With G0W0@r2SCAN + r2SCAN+rVV10 relaxation energies, we obtain for a Pd$_{Al}$ center in aluminium antimonide (remark: spin-orbit coupling matters here, and is left out; less sure for a partly filled d or f shell; not converged with the cell's size; not checked against measurements) an ε(2-/1-) − E$_v$ of 1.27 eV.
With r2SCAN with HSE06 band edges, we obtain for a Cr$_{Mg}$ center in cubic MgZn$_3$Se$_4$ (magnesium zinc selenide) (P$\bar{4}$3m) (chemically ordered alloy) (remark: less sure for a partly filled d or f shell; the host's gap may be too narrow; this method missed its lab check) an ε(0/1+) − E$_v$ of 0.96 eV, a donor ionization energy (0/1+) of 1.68 eV, an acceptor ionization energy (1-/0) of 2.23 eV and an E$_c$ − ε(1-/0) of 0.41 eV.
With DFT-HSE06, we obtain for interstitial C in luzonite Ga3AlAs4 (P-43m) (an ordered alloy) (remark: a lower state may be missing; this method missed its lab check) an ε(0/1+) − E$_v$ of 0.37 eV, a donor ionization energy (0/1+) of 1.30 eV, an acceptor ionization energy (1-/0) of 1.04 eV and an E$_c$ − ε(1-/0) of 0.63 eV.
With r2SCAN with HSE06 band edges, we obtain for an Ir$_{Sc}$ center in cubic scandium(III) oxide (Ia$\bar{3}$) (at the 8a Wyckoff position with 6 O nearest neighbours, average distance 2.12 Å) (remark: spin-orbit coupling matters here, and is left out; less sure for a partly filled d or f shell; the host's gap may be too narrow) an ε(3-/0) − E$_v$ of 4.73 eV and an E$_c$ − ε(3-/0) of 0.96 eV.
With r2SCAN with HSE06 band edges, we obtain for Rh on Hf's site in HfZrO4 (P-1) (an ordered alloy) (remark: less sure for a partly filled d or f shell; an unsure finite-size correction; the host's gap may be too narrow) an ε(5-/3-) − E$_v$ of 5.03 eV and an E$_c$ − ε(5-/3-) of 0.35 eV.
With DFT-r2SCAN, we obtain for a Ru$_{In}$ center in indium(III) phosphide (lowest formation energy configuration for each q) (remark: the spin is unsure; one charge would lose its carrier to a band) an acceptor ionization energy (1-/0) of 1.10 eV, a pressure coefficient of the (0/-1) transition level relative to the valence band maximum of 9 meV/GPa and a pressure coefficient of the energy separation from the (0/-1) level up to the CBM of 77 meV/GPa.
With r2SCAN+rVV10 + SOC, we obtain for atomic titanium adsorbed on suspended monolayer 2H-WS$_2$ subjected to 2% equibiaxial tension (remark: such values missed their lab check) an ε(1+/2+) − E$_v$ of -0.22 eV, an E$_c$ − ε(1+/2+) of 1.64 eV, a vacuum-aligned ε(+2/+1) of -6.01 eV, an ε(0/1+) − E$_v$ of 0.39 eV, a donor ionization energy (0/1+) of 1.04 eV and a vacuum-aligned ε(+1/0) of -5.40 eV.
Calculations on a Re$_{Mg}$ center in magnesia (total spin moment of 1 μB in the 0 charge state and 0 μB in the -1 charge state) with DD-r2SCAN yield an acceptor ionization energy (1-/0) of 6.75 eV and an E$_c$ − ε(1-/0) of 1.88 eV.
Calculations on Al on Ta's site in Aurivillius-phase SrBi2Ta2O9 (Cmc21) with r2SCAN with HSE06 band edges (remark: the host's gap is unsure; the carriers probably lie mostly on the host's atoms) yield an ε(2-/0) − E$_v$ of 1.11 eV and an E$_c$ − ε(2-/0) of 2.66 eV.
Calculations on an Os$_{Zn}$ center in zinc(II) oxide (total spin moment of 1 μB in the +3 charge state and 0 μB in the +2 charge state) with DD-r2SCAN yield an ε(2+/3+) − E$_v$ of 1.38 eV and an E$_c$ − ε(2+/3+) of 1.97 eV.
With DD-r2SCAN, we obtain for a nearest-neighbor V$_{Al}$–Si$_{Al}$ pair in aluminium nitride (total spin moment of 2 μB in the 0 charge state and 1 μB in the -1 charge state) an acceptor ionization energy (1-/0) of 2.57 eV and an E$_c$ − ε(1-/0) of 4.08 eV.
Calculations on a nearest-neighbor Cl$_{i}$–Se$_{Si}$ pair in elemental silicon (total spin moment of 0 μB in the +1 charge state and 1 μB in the 0 charge state) with DFT-HSE06 (remark: it has rearranged away from the named sites; depends on the cell's size) yield an ε(0/1+) − E$_v$ of 1.08 eV and a donor ionization energy (0/1+) of 0.06 eV.